Crystal	Symmetry	Theory	Enthalpy of formation [eV atom⁻¹]
CdZnW2O8	P2, No. 3	DFT-PBEsol	-1.9